First-principles data

a-InGaZnO (In:Ga:Zn = 2:1:2), hydroxyl's H at interstitial H (charge +1) / HSE06 on r²SCAN geometries (remark: such values missed their lab check, which had only other elements; a learned potential made the glass; some sites aren't minima in HSE06; some sites include a lasting rearrangement of the glass) / unsigned quadrupolar coupling C_Q of the ²H nucleus, average of 28 sites: 0.228 MHz / smallest absolute ²H quadrupole coupling constant C_Q among 28 sites: 0.131 MHz / highest absolute value of C_Q(²H) across 28 sites: 0.300 MHz / 1σ scatter of absolute ²H C_Q values over 28 sites: 0.046 MHz / average absolute quadrupolar coupling constant C_Q of H-2, 4 sites with its O bonded to 2 In: 0.240 MHz / mean abs(C_Q) for ²H over the 3 sites whose O is coordinated to 2 In + 1 Ga: 0.169 MHz
amorphous InZnO_x (In/Zn = 1/1), H on metal at an O vacancy holding one H (charge +1) / HSE06 on r²SCAN geometries (remark: such values missed their lab check, which had only other elements; a learned potential made the glass; some sites aren't minima in HSE06; some sites include a lasting rearrangement of the glass) / unsigned quadrupolar coupling C_Q of the ²H nucleus, average of 21 sites: 0.049 MHz / smallest absolute ²H quadrupole coupling constant C_Q among 21 sites: 0.027 MHz / highest absolute value of C_Q(²H) across 21 sites: 0.073 MHz / 1σ scatter of absolute ²H C_Q values over 21 sites: 0.012 MHz / size of the quadrupole coupling C_Q of ²H, mean over the 5 sites where it's bonded to 2 In: 0.053 MHz / ²H NQCC magnitude abs(C_Q), averaged over the 3 sites where it is bonded to 2 In and 1 Zn: 0.042 MHz